* LaAsO₄ [I4₁/amd], in the LaVO₄ lattice: DFT (r2SCAN) bulk modulus 109 GPa
* SiSn [I-4], +1.6% biaxial strain in the (001) plane: GLLB-SC (remark: doubtful) mean electron mass 0.28 electron masses
* Bi₂WO₆ [Aea2], -4.5% biaxial strain parallel to (001), zero out-of-plane strain: DFT (PBEsol) energy relative to the unstrained cell 40.27 meV/atom, mean in-plane stress, positive in tension -11.63 GPa
* C₆H₁₀Br₂HgN₂S₄ [P1̄]: HSE06+D3 longest distance from H to its first shell of neighbours 1.094 Å
* TiCr2RuC2 [P63/mmc]: hybrid DFT (HSE06) (remark: doubtful: the cells may be in different spin or electronic states, so their differences needn't come from the stated change) density of states within about 0.4 eV of the Fermi level 0.600 states/eV per atom
* Y₂Pd₅Si₂ [P4/mmm]: DFT (PBEsol) energy of formation -0.99 eV per atom
* CaS2O7 [P-1]: hybrid DFT (HSE06) calculated band gap 7.63 eV
* BeZn₂SSe₂ [Imm2]: LMBJ mean electron mass 0.27 electron masses
* Co2Ir4GaAl [P4/mmm]: DFT-LDA lowest optical phonon at the zone centre (negative if imaginary) 55.35 cm⁻¹
* Nb2Sn3Ge [Fdd2]: DFT (r2SCAN) volume 21.4 Å³ per atom
* RuNiCu₃Al₅ [P4mm]: MACE-MPA-0 (machine-learned potential) lowest optical phonon at the zone centre (negative if imaginary) 73.78 cm⁻¹
* BaLuP₂O₈ [P3̄m1], +2% biaxial strain parallel to (0001), zero out-of-plane strain: optB86b-vdW density of states within about 0.4 eV of the Fermi level 0.817 states/eV per atom
* Ba₄CdO₅ [I4/m]: BLYP (remark: doubtful) hole mass (harmonic mean over directions) 1.261 m_e
* InGa₃PNBi₂ [Pmm2]: DFT (PBEsol) energy of formation -0.03 eV per atom
* ordered Mg₀.₅Zn₀.₅Te [Pmn2₁], +3% uniaxial strain parallel to [100]: PET-MAD-S 1.6+D3(BJ) (machine-learned potential) energy relative to the unstrained cell 3.856 meV/atom, uniaxial stress, positive in tension 1.352 GPa
* SrOsF₆ [R3̄], in the BaOsF₆ lattice: WC largest spin moment on one atom 1.449 μB